Calculated properties

interstitial hydrogen in amorphous indium gallium tin oxide (In:Ga:Sn = 4:1:1), electron chemical potential at the CBM, ½H2 as the reservoir
functional: HISS
remark: a learned potential made the glass; not checked against measurements
σ(E_f) at the most stable site across samples, q = +1: 0.08 eV
SD over samples of E_f at the most stable site (q = -1, hydride only at q = -1): 0.20 eV